Calculated properties

- adsorbate-free Co (0001) facet, O atom (in CO; bonded to C) of the adsorbed product of the step Ru(dmbd)(CO)3 → Ru(dmbd)(CO)2* + CO* (dmbd = 2,3-dimethylbutadiene), θ = 1.19 nm⁻²: r2SCAN ΔSCF on r2SCAN+rVV10 geometries (remark: not checked against measurements; the product may have lower forms) core-level O 1s binding-energy shift (relative to O bonded to C in gaseous Ru(dmbd)(CO)3, after adding the adsorbate-free surface's work function) -3.34 eV, initial-state part of the O 1s shift (relative to O bonded to C in gaseous Ru(dmbd)(CO)3, after adding the adsorbate-free surface's work function) -0.21 eV, final-state (screening) part of the O 1s shift (relative to O bonded to C in gaseous Ru(dmbd)(CO)3, after adding the adsorbate-free surface's work function) -3.13 eV
- Ru(0001) surface covered by disordered RuO<sub>2</sub> with 3.8 OH/nm² (Ru native-oxide model), reaction Ru(tmm)(CO)3 → Ru(tmm)(CO)2* + CO (Ru(tmm)(CO)3 = tricarbonyl(trimethylenemethane)ruthenium) at a full inhibitor layer of (dimethylamino)trimethylsilane (bound by SiMe3(NMe2) + H* → SiC3H9* + C2H7N; 2.5 per nm²), surface cell area 1.57 nm²: optB88-vdW//r2SCAN+rVV10 (remark: not checked against measurements; a surface atom is drawn up, over an unknown barrier; its electronic state is in doubt; one patch of a glass that a learned potential made) reaction energy (from the separated reactants to the separated products) 1.56 eV
- amorphous Si<sub>3</sub>N<sub>4</sub> film surface with NH<sub>2</sub> and NH site densities of 4.3 and 4.3 nm⁻², respectively, reaction N-H* + HfCp(NMe2)3 → N-Hf(C5H5)(NMe2)2* + HNMe2 (HfCp(NMe2)3 = (cyclopentadienyl)tris(dimethylamido)hafnium) at a full inhibitor layer of 1,2,4-triazole (bound by triazole + NH2* → C2H2N3* + NH3; 3.4 per nm²), 1.16 nm² supercell, gas pressure 10 Pa: transition-state theory on rev-vdW-DF2//r2SCAN+rVV10 (remark: not checked against measurements; an unconfirmed saddle; its edge-sharing tetrahedra may be unusually reactive; one patch of a glass that a learned potential made; the separated products may be too high; the slab has a lower form; with estimated vibrations) log10 of the net rate per site in s⁻¹, ignoring competing reactions (150 °C) -3.7, log10 of the net rate per site in s⁻¹, ignoring competing reactions (250 °C) -3.7, log10 of the net rate per site in s⁻¹, ignoring competing reactions (350 °C) -3.7
- am-InGaZnO<sub>4</sub>, In atom (bonded to 5 O; to 4 O without the defect; 3.61 Å from the defect) at an O vacancy (charge 0; the missing O was bonded to 1 In, 1 Ga and 2 Zn; nearest metals Ga at 1.8 Å, In at 2.3 Å, Zn at 2.5 Å, Zn at 2.5 Å and Zn at 3.2 Å): HSE06 on r2SCAN geometries (remark: such values missed their lab check, which had only other elements; a learned potential made the glass) quadrupole coupling C_Q of ¹¹⁵In -286 MHz